Computed values

formula  space group  case  method  remark  result
In₆As₅N  P31m  ε_biax = +0.5% in the (10-10) plane  r²SCAN  -  energy relative to the unstrained cell 0.439 meV/atom; mean in-plane stress, positive in tension 0.574 GPa
Ga₃AlP₂Sb₂  Cmm2  -  r²SCAN  without LO-TO splitting  top optical phonon 389 cm-1
SrW2O6  C2/m  -1.5% biaxial strain in the (001) plane  GGA-PBEsol  -  lowest optical phonon at the zone centre (negative if imaginary) 108.7 cm⁻¹
KLaO₂  P6₃/mmc  -  HISS+SOC  -  computed smallest direct gap 5.888 eV